First-principles data

crystal  symmetry  theory  energy of formation [eV/atom]
Rh₃Te₄  #12  PBEsol  -0.41
Sr2ZrTiO6  Fm-3m  PBE  -3.19